Calculated properties

- HBr-covered MgO(100) (2.8 HBr/nm², initially bare), 1.41 nm² cell: r2SCAN+rVV10 (remark: a rebuilt layer, which a real surface needn't reach) number of broken back bonds in the cell 5
- gaseous W(O)Et4, name: tetraethyloxotungsten: G0W0@ωB97X-D3(BJ)//ωB97X-D3(BJ) (remark: not checked against measurements) binding energy of occupied level 7 (counted from the highest, with levels of like energy grouped) 12.2 eV, binding energy of occupied level 8 (counted from the highest, with levels of like energy grouped) 12.3 eV, binding energy of occupied level 9 (counted from the highest, with levels of like energy grouped) 12.4 eV, binding energy of occupied level 10 (counted from the highest, with levels of like energy grouped) 12.6 eV, binding energy of occupied level 11 (counted from the highest, with levels of like energy grouped) 12.7 eV, binding energy of occupied level 12 (counted from the highest, with levels of like energy grouped) 13.0 eV
- LaF3(0001), ligand transfer F* + MoO2Cl2 → Cl* + MoO2FCl, which hands Cl to a top La atom (originally bonded to 9 F), 1.33 nm² cell: r2SCAN+rVV10 (remark: not checked against measurements; other bonds change too) reaction energy (from the most strongly bound state found to the separated products) 1.51 eV
- hydroxylated wurtzite ZnO(0001), with 5.6 bridging OH per nm², C atom (in C8H21N2Sn; bonded to 3 H and N; one of 4 alike) of the adsorbed product of the step O-H* + Sn(tBu)(NMe2)3 → O-Sn(tBu)(NMe2)2* + HNMe2, coverage 0.92 per nm²: HSE06 ΔSCF on r2SCAN+rVV10 geometries (remark: its lab check passed, but had no case like this; the slab has an unscreened polarization field; the slab's own field lowers the top's lines by roughly 0.2 eV against the substrate's; the product may have lower forms) core-level C 1s binding energy (from the vacuum level of the adsorbate-free surface, calibrated to one measured line) 288.54 eV
- c-elemental silicon, substitutional Cd, net spin 1 μB at charge -1 and 0 μB at charge -2: HISS + one-dimensional multiphonon theory with HSE06 coupling (remark: such values missed their lab check badly, and real capture can be far faster) direct multiphonon capture cross-section at 300 K (electron capture at charge -1) 1.2e-18 cm²
- PbF2(111) in the β phase, reaction Pb* + 2 F* + CO(g) → Pb vacancy + PbF2(CO)(g) at a top Pb atom (originally bonded to 7 F), 1.35 nm² cell: r2SCAN+rVV10 (remark: not checked against measurements; the vacancy's form may be peculiar to r2SCAN+rVV10) overall reaction energy per atom removed 2.60 eV
- F at the N site near the GaN(0001) interface with Al2O3 on top, 4.7 Å into the GaN from interface 1, the Ga face, (0001), of GaN against Al2O3: TASK (remark: one site in one model; the same calculation in HSE06 missed its lab check) transition level above valence band of GaN (+2/0) 2.34 eV
- low quartz (silicon(IV) oxide), defect pair of a K interstitial and a Ga-on-Si substitution, charge +1, spin 1/2, about C1 symmetry, nucleus: K with 8 O at 2.42 to 3.07 Å, part of the defect, 3.27 Å from the atom with the most spin: DD-PBE0 on HSE06 geometries (remark: HSE06, which gave the structure, may spread the hole too far) quadrupole coupling eQVzz/h of ³⁹K -5.55 MHz, net spin on the atom (in its Voronoi cell) -0.001 electrons
- hydroxylated α-Al2O3(0001) (15.3 bridging OH/nm²), Ir atom (in C10H14IrO4; bonded to 3 O, and to 3 O of the surface) of the adsorbed product of the step O-H* + Ir(acac)3 → O-Ir(acac)2* + Hacac, coverage 0.73 per nm²: PBEsol ΔSCF on r2SCAN+rVV10 geometries (remark: not checked against measurements; the product may have lower forms; less sure for a transition metal in a compound) core-level Ir 4f7/2 binding-energy shift (relative to Ir bonded to 6 O in gaseous Ir(acac)3) -1.19 eV
- reaction Ti(cyclo[CCHCHCHCH])(N(CH3)2)3* → Ti(N(CH3)2)3* + cyclo[CCHCHCHCH]* on Si-terminated TiSi(210) (axes b < c < a): harmonic transition-state theory on optB88-vdW//rev-vdW-DF2 (remark: the same calculation in rev-vdW-DF2 missed its lab check on barriers; an adsorbate's ring lies on the surface, and has nearly left its metal) log10 of the forward rate constant in s⁻¹ (200 °C) 1.9, log10 of the forward rate constant in s⁻¹ (300 °C) 3.7, log10 of the forward rate constant in s⁻¹ (400 °C) 4.9
- monoclinic hafnium(IV) oxide, defect pair of a Sn-on-Hf substitution and a S-on-O substitution, charge +4, at a 3-fold site of O, C1 symmetry, local vibrational mode: the 2nd highest of 2, mainly a stretch of O-S: r2SCAN (remark: its lab check passed, but had no case like this) harmonic wavenumber 870 cm-1, harmonic wavenumber (³⁴S in place of ³²S at the defect's S) 863 cm-1, harmonic wavenumber (¹⁸O in place of ¹⁶O at an O 1.59 Å from the defect's S) 839 cm-1
- Ni(CH2CHCH2)2* dissociation to Ni(CH2CHCH2)* and CH2CHCH2* on Al–Ni-terminated NiAl(110) with an adlayer of 12.8 Al atoms nm⁻², 0.94 nm² cell: rev-vdW-DF2 (remark: this method missed its lab check on clean surfaces' barriers; the surface itself rearranges) activation barrier from the adsorbed reactant 0.04 eV, energy of the transition state relative to the gas-phase reactant -1.95 eV
- nickel (Ni) (space group #225), freestanding (111) thin film (t = 1.2 nm), 6 atomic layers: r2SCAN on rescaled PBEsol geometries largest atomic magnetic moment 0.78 μB, lowest atomic magnetic moment (negative if opposed to the largest) 0.71 μB, net sum of the atomic magnetic moments (per 6-atom cell) 4.54 μB
- silicon carbodiimide nitride (Si2CN4) (space group #41), Rh-on-Si substitution: r2SCAN with HSE06 band edges (remark: a charge may not be stable; the carriers may be the host's own) highest stable charge 2 e
- amorphous In-Ga-Zn-O (In:Ga:Zn = 2:1:1), Zn atom (with a share of the trapped electrons; neighbours O at 1.93, 1.94 and 2.04 Å; nearest metal Zn at 2.83 Å; 1.55 Å from the defect) at an O vacancy (charge 0; the missing O was bonded to 3 In and 1 Zn; nearest metals Zn at 1.5 Å, In at 2.1 Å, In at 2.1 Å, In at 2.6 Å and In at 3.5 Å): r2SCAN ΔSCF (remark: not checked against measurements; a learned potential made the glass; it may ionize in a larger cell) core-level Zn 2p binding-energy shift (relative to its element's mean in the defect-free film) -0.31 eV
- amorphous oxide of In and Ga in the atomic ratio 3:1, O atom (bonded to 2 In and 1 Ga at 1.82 to 2.12 Å), defect-free, quenched sample 6: HSE06 on r2SCAN geometries (remark: such values missed their lab check; a learned potential made the glass) quadrupole coupling C_Q of ¹⁷O 2.96 MHz
- 4H-carborundum (space group #186), W-on-C substitution, 4H polytype, hexagonal (h) C site, charge +2, W relaxed off the site, like an interstitial beside a vacancy, no free-carrier scattering, 1e20 defects/cm³: r2SCAN + T-matrix and Boltzmann transport (remark: this method missed its lab check on dopants that give free carriers; the defect's scattering is probably a little low) mean phonon-defect scattering rate (2 THz) 12 ns⁻¹, mean phonon-defect scattering rate (3 THz) 76 ns⁻¹, mean phonon-defect scattering rate (4 THz) 280 ns⁻¹, mean phonon-defect scattering rate (6 THz) 260 ns⁻¹, mean phonon-defect scattering rate (8 THz) 240 ns⁻¹, mean phonon-defect scattering rate (12 THz) 200 ns⁻¹
- β-Si3N4(0001) slab capped with 6.0 NH2/nm² and 6.0 NH/nm², etch step (*N)ZrF3 + HF(g) + H2O(g) → *NH + H2O(g) + ZrF4(g) (HF breaking the last Zr-N back bond, with H2O as the proton's relay; once the site has reacted with 2 HF; Zr in place of the reacting Si atom; the site also has a dative bond to *NH2), 1.50 nm² cell: r2SCAN+rVV10 length of the new N-H bond in the product 1.01 Å
- near-interfacial oxygen vacancy in the HfSiO4/Si(001) system, 2.7 Å into the amorphous HfSiO4 from interface 1, the upper (001) face of Si against HfSiO4, at a site bonded to 2 Hf + 1 Si: HSE06 (remark: one site in one model; shallow levels aren't counted; includes a wider rearrangement of the stack; a lower structure may be missing) stable charge with the Fermi level at the VBM of Si 2 e, stable charge with the Fermi level at the CBM of Si 0.00 e
- amorphous In-Zn oxide (In:Zn = 1:1), Zn atom (neighbours O at 1.96, 1.99, 1.99 and 2.08 Å; nearest metal Zn at 2.94 Å; 2.26 Å from the defect) at an O vacancy (charge +2; the missing O was bonded to 2 In and 2 Zn; nearest metals In at 2.2 Å, Zn at 2.3 Å, Zn at 2.5 Å, In at 2.7 Å and Zn at 2.9 Å): HSE06 ΔSCF on r2SCAN geometries (remark: not checked against measurements; a learned potential made the glass; includes a lasting rearrangement of the glass; without the cell's charged background, about 0.2 eV higher per unit of positive charge) core-level Zn 2p binding-energy shift (relative to its element's mean in the defect-free film) 0.39 eV
- wurtzite ZnO with Cd on 8.33% of the cation sites, (0001) film at -1% biaxial strain, one quasi-random Zn44Cd4O48 cell, single domain: r2SCAN (remark: the same calculation in r2SCAN+rVV10 missed its lab check) piezoelectric constant d33,f of a clamped film (along its normal) 5.17 pm/V
- neutral Al–N bond hydrolysis in Al(OH)2(H2O)–NHAl(OH)2(H2O) (AlN cluster model) in water, 3 further explicit waters, in pure water, hydrolysis: r2SCAN-D4/SMD//B3LYP-D4 (remark: this method missed its lab check; the change with temperature is unreliable; the metal has fewer neighbors than in many solids, so may react far more easily than its film; the metal may hold too few waters; ωB97M-V's barriers on metals are below measured ones; forms with a further bridge, which can be much lower, were left out) log10 of the Eyring rate per bond in s⁻¹ (80 °C, in pure water) 5.1, log10 of the Eyring rate per bond in s⁻¹ (160 °C, in pure water) 5.8
- (In, La) co-doped layered hexagonal AlN with 4.17% In and 4.17% La on the cation sites, layers held flat, stress-free, one quasi-random Al44In2La2N48 cell: HSE06 on r2SCAN+rVV10 geometries (remark: not checked against measurements) energy relative to the wurtzite phase 270.4 meV per formula unit
- hafnium zirconate (HfZrO4) (space group #7), Rh-on-Hf substitution, polar orthorhombic phase, Hf and Zr in alternate (001) planes, charge -2, spin 1/2, about C1 symmetry, nucleus: O with 2 Zr at 2.14 to 2.22 Å, 1 Rh at 2.15 Å and 1 Hf at 2.22 Å, 2.15 Å from the atom with the most spin: HSE06 isotropic ¹⁷O hyperfine coupling a -9.01 MHz, axial ¹⁷O hyperfine coupling b (A∥ = a + 2b) -1.30 MHz, quadrupole coupling eQVzz/h of ¹⁷O -1.76 MHz, field-gradient asymmetry η 0.76, net spin on the atom (in its Voronoi cell) 0.005 electrons, net s spin on the atom (in its PAW sphere) 0.001 electrons
- the aqueous cleavage of the B-O bond of B(OH)2-OSi(OH)3 (a cluster model of borosilicate glass) by water, 4 further explicit waters, in pure water, associative path: r2SCAN-D4/SMD//B3LYP-D4 (remark: this method missed its lab check) Gibbs energy of the reactant complex relative to the separated reactants (25 °C) 1.3 kJ/mol, Gibbs energy of the first transition state relative to the separated reactants (B-O forms, 25 °C) 30.4 kJ/mol, Gibbs energy of the first intermediate relative to the separated reactants (adduct, 25 °C) 20.4 kJ/mol, Gibbs energy of the second intermediate relative to the separated reactants (adduct, 25 °C) 36.6 kJ/mol, Gibbs energy of the third transition state relative to the separated reactants (B-O breaks and 2 H transfers, 25 °C) 41.7 kJ/mol, Gibbs energy of the product complex relative to the separated reactants (25 °C) 5.9 kJ/mol
- oxygen vacancy near the a-La2O3/a-HfO2 interface, 4.3 Å into the amorphous HfO2 from interface 1, at a site bonded to 3 Hf: r2SCAN (remark: one site in one model; shallow levels aren't counted; a nearby site is lower; a lower state of another sort isn't counted; includes a wider rearrangement of the stack; a lower structure may be missing) stable charge with the Fermi level at the VBM of amorphous La2O3 2 e, stable charge with the Fermi level at the CBM of amorphous La2O3 0.00 e
- Ge-Ge bond scission of the Ge model cluster GeH(GeH3)2-GeH3 by H3O⁺-mediated acid hydrolysis in water, 3 further explicit waters, etchant at 1 mol/L, dissociative path: ωB97M-V/SMD//B3LYP-D4 (remark: this method missed its lab check; the change with temperature is unreliable; ωB97M-V's barriers for Ge and SiGe are far above those from measured etch rates) Gibbs energy barrier at 80 °C (largest rise from the reactants or any minimum reached first) 202.7 kJ/mol, log10 of the Eyring rate per bond in s⁻¹ (80 °C, 1 mol/L of etchant) -17.1, Gibbs energy barrier at 160 °C (largest rise from the reactants or any minimum reached first) 216.6 kJ/mol, log10 of the Eyring rate per bond in s⁻¹ (160 °C, 1 mol/L of etchant) -13.2
- amorphous In-Ga-Zn-O (In:Ga:Zn = 4:1:1), In atom (bonded to 6 O; 3.89 Å from the defect) at an O vacancy holding one H (charge -1; as H on metal; the missing O was bonded to 4 In; nearest metals In at 1.6 Å, In at 2.0 Å, In at 2.3 Å, In at 2.7 Å and In at 3.8 Å): HSE06 on r2SCAN geometries (remark: such values missed their lab check, which had only other elements; a learned potential made the glass; it may ionize in a larger cell; metals trap two of the electrons, and in HSE06 such forms are almost never as stable as charge +1) quadrupole coupling C_Q of ¹¹⁵In -212 MHz
- reaction Ti(CH3)2Cp2* → Ti(CH3)2(Cp)* + (Cp)* on N/Ti-terminated TiN(100): optB88-vdW//rev-vdW-DF2 (remark: this method puts whole depositions too far uphill) reaction energy (each species adsorbed separately) -1.16 eV
- pristine cobalt (0001) substrate, surface Co atom (bonded to 9 Co, and to Al of the adsorbate; level with the adsorbate-free surface's top heavy atom; one of 3 alike) beside the adsorbed product of the step AlMe* → Al* + Me* (earlier: AlMe3 monomer dissociates at its bond to Me, then the fragment gives Me to the face), coverage 1.19 per nm²: RPBE ΔSCF on r2SCAN+rVV10 geometries (remark: its lab check passed, but had no case like this; its calibration, in a metal, may not carry over; the product may have lower forms; about the mean of a spin-split line) core-level Co 2p3/2 binding energy (from the Fermi level, calibrated to one measured line) 778.21 eV
- diffusion of the pair of substitutional B and a vacancy on Si sites along the coincidence interface of tetragonal MoSi2(110) with N-terminated TiN(111), matched at 4:9 surface cells, rotated by 0.1°, TiN strained by 0.9% and 0.6%: PBEsol (remark: the same calculation in r2SCAN missed its lab check; an idealized interface) migration barrier (along [-111]) 1.79 eV, migration barrier (in the plane, perpendicular to [-111]) 1.79 eV, migration barrier in the easiest direction minus the bulk's 1.18 eV, migration barrier in the easiest direction minus the bulk's, plus the segregation energy -0.42 eV
- amorphous In-Ga-Zn-O (In:Ga:Zn = 1:3:2), O atom (bonded to 1 In and 2 Ga; 3.93 Å from the defect) at an O vacancy (charge 0; the missing O was bonded to 1 In, 2 Ga and 1 Zn; nearest metals In at 1.6 Å, Ga at 2.0 Å, Zn at 2.1 Å, Ga at 2.2 Å and Zn at 3.6 Å): HSE06 on r2SCAN geometries (remark: such values missed their lab check; a learned potential made the glass) quadrupole coupling C_Q of ¹⁷O 5.61 MHz